{"formula": "loss of one H atom from adsorbed CH3CHC to the Mo(321) surface, leaving CH2CHC* and H*", "xc": "rev-vdW-DF2", "remark": "this method missed its lab check", "barrier height from the adsorbed reactant to the transition state [eV]": 0.18}
{"formula": "removal of the CH3NC(CH2)NCH3 ligand from adsorbed Ru(CH3NC(CH2)NCH3) on Ru(10-11) to form Ru* + CH3NC(CH2)NCH3*", "xc": "r2SCAN+rVV10//rev-vdW-DF2", "remark": "the same calculation in rev-vdW-DF2 missed its lab check", "barrier height from the adsorbed reactant to the transition state [eV]": 0.80}
{"formula": "the reaction OH* → H* + O* on Si-terminated PtSi(011) (axes b < a < c)", "xc": "rev-vdW-DF2", "remark": "this method missed its lab check", "barrier height from the adsorbed reactant to the transition state [eV]": 1.55}
{"formula": "loss of one H atom from adsorbed CH3NC(CH3)NCH2O to the Cu(111) surface, leaving CH3NC(CH3)NCHO* and H*", "xc": "optB88-vdW//rev-vdW-DF2", "remark": "the same calculation in rev-vdW-DF2 missed its lab check", "barrier height from the adsorbed reactant to the transition state [eV]": 0.84}